Task: estimate the PBEsol result for the band of the antisymmetric Si-H stretch of SiH2 bonded to C and Ge (one mode per cell) at the reacting site after the step SiH3CH3(g) → SiH2CH3* + H* (at neighbouring atoms of two dimers in one row (bare Ge and bare Ge)) on bare Si(001)-2×1 (cell covering 2.4 square nanometres) (remark: the product may have lower forms).
Answer: harmonic wavenumber 2150 cm^-1

Q: What does PBEsol give for the band of the O-H stretch of weakly hydrogen-bonded OH bonded to Si (the lower in wavenumber of 2 such; one mode per cell) at the reacting site before the step O-HfCl3* + N2H4 → O-HfCl2(NHNH2)* + HCl (earlier: HfCl4 binds at O-H and loses Cl as HCl) on hydroxylated (101) face of α-cristobalite SiO2 with 4.9 OH nm⁻² present as single silanols (cell covering 1.6 square nanometres) (remark: such values missed their lab check in r2SCAN+rVV10)?
A: The harmonic wavenumber is 3441 cm^-1.

Q: What does r²SCAN give for a nitrogen-for-oxygen substitution complexed with a nitrogen-for-oxygen substitution in m-HfO2 (charge +4, at a 3-fold site of O, C1 symmetry, local vibrational mode: the only one, mainly a stretch of N-N) (remark: its lab check passed, but had no case like this)?
A: The harmonic wavenumber is 2235 cm^-1 and the harmonic LVM frequency (defect nitrogen pair as ¹⁵N¹⁵N instead of ¹⁴N¹⁴N) is 2159 cm^-1.

Task: estimate the r2SCAN+rVV10 result for the band of the scissor of SiH2 bonded to Cl and O (mixed with the wag of SiH2 bonded to Cl and O; one mode per cell) at the reacting site after the step O-H* + SiH2Cl2 → O-SiH2Cl* + HCl on hydroxylated α-Al2O3(0001) surface with 15.3 bridging OH groups per nm² (cell covering 1.4 square nanometres) (remark: such values missed their lab check in r2SCAN+rVV10; the product may have lower forms).
Answer: harmonic wavenumber 1027 cm^-1 and harmonic band position after H → D exchange 748 cm^-1

Q: What does r²SCAN give for a phosphorus-for-gallium substitution in GaN (charge +2, C3v symmetry, local vibrational mode: the highest of 5, 2-fold degenerate)?
A: The harmonic wavenumber is 800 cm^-1.

Task: estimate the PBEsol result for the band of the O-H stretch of OH bonded to Ge (2 modes per cell) at the reacting site before the step O-H* + Hf(NMe2)4 → O-Hf(NMe2)3* + HNMe2 on Ge(100)-(2×1):H,OH (one of each per dimer, OH at the same end of every dimer in a row) (cell covering 1.3 square nanometres).
Answer: mean harmonic wavenumber weighted by IR intensity 3655 cm^-1

Q: What does RPBE at r2SCAN's lattice give for a scandium-for-silicon substitution complexed with a carbon self-interstitial in 4H-SiC (4H polytype, charge -2, Cs symmetry, local vibrational mode: the 2nd highest of 3, mainly a stretch of Si-C)?
A: The harmonic wavenumber is 1019 cm^-1.

Task: estimate the RPBE at r2SCAN's lattice result for a magnesium-for-silicon substitution complexed with a silicon antisite on the nitrogen site in beta-Si3N4 (charge -2, C1 but nearly Cs symmetry, local vibrational mode: the 3rd highest of 4 found about its light atoms, mostly of atoms other than the defect's Mg) (remark: further local modes may be missing; may lie within the host's longitudinal optical band).
Answer: harmonic wavenumber 1168 cm^-1

Task: estimate the ωB97X-D3(BJ) result for gaseous VOBr2 (name: dibromooxovanadium).
Answer: mode 1 harmonic frequency (6 modes sorted low to high) 58 cm^-1, mode 2 harmonic frequency (6 modes sorted low to high) 79 cm^-1, mode 3 harmonic frequency (6 modes sorted low to high) 200 cm^-1, mode 4 harmonic frequency (6 modes sorted low to high) 283 cm^-1, mode 5 harmonic frequency (6 modes sorted low to high) 442 cm^-1 and mode 6 harmonic frequency (6 modes sorted low to high) 1167 cm^-1

Q: What does r²SCAN give for interstitial hydrogen complexed with interstitial hydrogen in hexagonal BN (at the measured lattice, charge 0, nearly C2h symmetry, local vibrational mode: the only one, mainly a stretch of H-H)?
A: The harmonic wavenumber is 4455 cm^-1 and the harmonic vibrational frequency of the doubly deuterated defect (both H → D) is 3151 cm^-1.